Calculated properties

| crystal | symmetry | system | functional | result |
|---|---|---|---|---|
| LiMgAuSn | F-43m | lattice fixed to that of LiMgPdSn | PBE | elastic constant C44 59.29 GPa; Poisson's ratio (Hill average) 0.371 |
| Cd2HgS2Se | P3m1 | - | PET-OMAD-S (machine-learned potential) | elastic constant C44 13.13 GPa; Poisson's ratio (Hill average) 0.376; longitudinal speed of sound in a polycrystal 3.557 km/s; transverse speed of sound in a polycrystal 1.587 km/s; elastic Debye temperature 179.8 K |